r2SCAN+SOC run on monoclinic HfTaTi2Se8 (Cm), isolated sheet, 2 layers finished: electronic DOS in a window of about ±0.2 eV centered on the Fermi energy = 0.390 states/eV per atom
DFT-PBEsol run on (100)-oriented tetragonal BaSrBiF2 surface (I4mm), 6.2 Å film (remark: doubtful) finished: electronic DOS in a window of about ±0.2 eV centered on the Fermi energy = 0.480 states/eV per atom